First-principles data

| Crystal | Symmetry | Case | Functional | Remark | Result |
|---|---|---|---|---|---|
| gas-phase protolysis Ta(N(CH3)2)5 + CH3CH(CH3)OH → Ta(CH3CH(CH3)O)(N(CH3)2)4 + HN(CH3)2 | - | - | PBE0-D3(BJ)//ωB97X-D3(BJ) | the same calculation in ωB97M-V missed its lab check on activation energies | enthalpy barrier at 298 K with respect to the free reactants on the singlet potential energy surface -23.1 kJ mol⁻¹ |
| wurtzite AlN | - | Ga incorporated on the Al sublattice next to a N monovacancy, charge +2, spin 1/2, about Cs symmetry, nucleus: Al with 4 N at 1.87 to 1.92 Å, 6.35 Å from the atom with the most spin, mean of 2 alike | DD-PBE0 on HSE06 geometries | the sign means little, as η is near 1 | quadrupole coupling constant CQ(²⁷Al) 3.30 MHz |
| wurtzite GaN | P63mc | Fe incorporated on the Ga sublattice next to F in an interstitial position, total magnetic moment 3 μB for q = +1 and 4 μB for q = 0, metastable configuration at q = +1 | HSE06 | the same atoms are lower as another defect; the pair isn't bound at some charges; one charge would lose its carrier to a band; such energies were too low in their lab check | classical (Franck-Condon) emission energy for radiative electron capture at charge +1 2.89 eV; vertical optical transition energy for hole ionization at q = +1 0.32 eV |
| ZrSi2 | Cmcm | Ta on Si's site, the lowest of the inequivalent sites, rich limits set by the pure elements or spontaneous vacancies, ignoring other compounds | optB86b-vdW on r2SCAN geometries | not checked against measurements | Ta impurity formation energy in the Zr-rich limit, referenced to bulk Ta 0.71 eV; Ta impurity formation energy in the Si-rich limit, referenced to bulk Ta 1.71 eV |